First-principles data

- RuCoCdAl [P4mm]: MACE-MPA-0 (machine-learned potential) Voigt–Reuss–Hill shear modulus 55.21 GPa, Young's modulus (Voigt–Reuss–Hill average) 144.0 GPa, elastic stiffness c11 159.0 GPa, elastic stiffness c12 83.22 GPa, elastic stiffness c13 115.3 GPa, elastic stiffness c33 177.8 GPa
- L12 Pt3Fe [Pm-3m]: SevenNet-0 (machine-learned potential) (remark: not the ground state) Voigt–Reuss–Hill shear modulus 56.22 GPa, Young's modulus (Voigt–Reuss–Hill average) 157.4 GPa, elastic stiffness c11 307.3 GPa, elastic stiffness c12 239.9 GPa, elastic stiffness c44 79.20 GPa, ν_VRH 0.400
- rhombohedral ordered In0.5Ga0.5P [R3m], on the lattice of InGaAs2: DFT-PBEsol Voigt–Reuss–Hill shear modulus 35.40 GPa, Young's modulus (Voigt–Reuss–Hill average) 82.49 GPa, elastic stiffness c11 90.24 GPa, elastic stiffness c12 17.70 GPa, elastic stiffness c13 12.66 GPa, elastic stiffness c33 103.1 GPa
- orthorhombic ordered AlP0.5As0.25Sb0.25 [Pmm2]: SevenNet-l3i5 (machine-learned potential) Voigt–Reuss–Hill shear modulus 31.81 GPa, Young's modulus (Voigt–Reuss–Hill average) 81.94 GPa
- orthorhombic RuFe5Pt2 intermetallic [Cmmm]: MACE-MPA-0 (machine-learned potential) Voigt–Reuss–Hill shear modulus 71.13 GPa, Young's modulus (Voigt–Reuss–Hill average) 189.5 GPa
- tetragonal CoNiCuAl intermetallic [I-4m2]: SevenNet-l3i5 (machine-learned potential) Voigt–Reuss–Hill shear modulus 63.54 GPa, Young's modulus (Voigt–Reuss–Hill average) 172.0 GPa, elastic stiffness c11 241.4 GPa, elastic stiffness c12 182.7 GPa, elastic stiffness c13 173.5 GPa, elastic stiffness c33 224.1 GPa
- tetragonal barium titanium lead oxide (Ba2TiPbO6) [P4mm]: MACE-MPA-0 (machine-learned potential) Voigt–Reuss–Hill shear modulus 60.25 GPa, Young's modulus (Voigt–Reuss–Hill average) 152.1 GPa, elastic stiffness c11 228.9 GPa, elastic stiffness c12 78.04 GPa, elastic stiffness c13 66.70 GPa, elastic stiffness c33 124.8 GPa
- InAlS3 [P63/mmc]: SevenNet-0 (machine-learned potential) Voigt–Reuss–Hill shear modulus 21.89 GPa, Young's modulus (Voigt–Reuss–Hill average) 59.93 GPa, elastic stiffness c11 95.70 GPa, elastic stiffness c12 72.83 GPa, elastic stiffness c13 54.63 GPa, elastic stiffness c33 133.0 GPa
- LaAs [Fm-3m], on the lattice of LaSb: PBE+D4 Voigt–Reuss–Hill shear modulus 30.90 GPa, Young's modulus (Voigt–Reuss–Hill average) 70.91 GPa, elastic stiffness c11 74.92 GPa, elastic stiffness c12 12.80 GPa, elastic stiffness c44 30.80 GPa
- tetragonal Ag3PTe4 [I-42m]: PET-OMat-S (machine-learned potential) Voigt–Reuss–Hill shear modulus 11.38 GPa, Young's modulus (Voigt–Reuss–Hill average) 31.20 GPa, elastic stiffness c11 50.57 GPa, elastic stiffness c12 37.02 GPa, elastic stiffness c13 35.92 GPa, elastic stiffness c33 45.71 GPa
- CsCl-type RuSi [Pm-3m], on the lattice of RuAl: DFT-PBEsol Voigt–Reuss–Hill shear modulus 83.05 GPa, Young's modulus (Voigt–Reuss–Hill average) 218.8 GPa, elastic stiffness c11 418.6 GPa, elastic stiffness c12 89.97 GPa, elastic stiffness c44 50.62 GPa
- orthorhombic scandium niobium oxide (ScNbO4) [Cmmm]: MACE-MPA-0 (machine-learned potential) Voigt–Reuss–Hill shear modulus 81.31 GPa, Young's modulus (Voigt–Reuss–Hill average) 210.9 GPa